Computed values

crystal	symmetry	functional	result
Tb5NiPb3	P63/mcm	DFT-r2SCAN	worst-axis ρ_0λ 38.8 ×10⁻¹⁶ Ω m²
La2GaGe2	C2/m	DFT-r2SCAN	worst-axis ρ_0λ 74.7 ×10⁻¹⁶ Ω m²
Ti2RuIr	P4/mmm	DFT-r2SCAN	worst-axis ρ_0λ 13.1 ×10⁻¹⁶ Ω m²
Ag3CuRh2O6	C2/m	r2SCAN+U	worst-axis ρ_0λ 115 ×10⁻¹⁶ Ω m²; transport spin polarization -99 %
HfTi2Ir3	P4/mmm	DFT-r2SCAN	worst-axis ρ_0λ 21.9 ×10⁻¹⁶ Ω m²
BaYGa	P4/nmm	DFT-r2SCAN	worst-axis ρ_0λ 201 ×10⁻¹⁶ Ω m²
Ta3VMo	C2/m	DFT-r2SCAN	worst-axis ρ_0λ 16.1 ×10⁻¹⁶ Ω m²
Ca2Ir4ZnAs3	P-4m2	DFT-r2SCAN	worst-axis ρ_0λ 28.9 ×10⁻¹⁶ Ω m²
Ca2Rh5AlP2	P4/mbm	DFT-r2SCAN	worst-axis ρ_0λ 61.7 ×10⁻¹⁶ Ω m²
CrAl3	I4/mmm	DFT-r2SCAN	worst-axis ρ_0λ 30.1 ×10⁻¹⁶ Ω m²
La3YBi5	P63/mcm	r2SCAN+rVV10	worst-axis ρ_0λ 68.9 ×10⁻¹⁶ Ω m²
NbVNiPt	Pmmm	DFT-r2SCAN	worst-axis ρ_0λ 8.71 ×10⁻¹⁶ Ω m²
Mg8AgIn2	P4/mmm	DFT-r2SCAN	worst-axis ρ_0λ 14.7 ×10⁻¹⁶ Ω m²
Ba5AgAu4	P4/mmm	DFT-r2SCAN	worst-axis ρ_0λ 13.6 ×10⁻¹⁶ Ω m²
Ca2MgRh3	P63/mmc	DFT-r2SCAN	worst-axis ρ_0λ 62.8 ×10⁻¹⁶ Ω m²
La4AgGaO	Cmcm	DFT-r2SCAN	worst-axis ρ_0λ 121 ×10⁻¹⁶ Ω m²
Ca2RhAg3	R-3m	DFT-r2SCAN	worst-axis ρ_0λ 16.7 ×10⁻¹⁶ Ω m²
NpMn2Ge2	I4/mmm	DFT-r2SCAN	worst-axis ρ_0λ 58.9 ×10⁻¹⁶ Ω m²
ZrTaIr6	P4/mmm	DFT-r2SCAN	worst-axis ρ_0λ 11.9 ×10⁻¹⁶ Ω m²
Y5AgTe4	I4/m	r2SCAN+rVV10	worst-axis ρ_0λ 73.2 ×10⁻¹⁶ Ω m²
Ag4ZnAl3	I4/mmm	DFT-r2SCAN	worst-axis ρ_0λ 10.7 ×10⁻¹⁶ Ω m²
Sb3As2	R-3m	r2SCAN+rVV10	worst-axis ρ_0λ 7.65 ×10⁻¹⁶ Ω m²
Sn4SbAsTe2	P2/m	r2SCAN+rVV10	worst-axis ρ_0λ 13.8 ×10⁻¹⁶ Ω m²
Y4SnGeN	Cmcm	DFT-r2SCAN	worst-axis ρ_0λ 33.9 ×10⁻¹⁶ Ω m²; transport spin polarization 8 %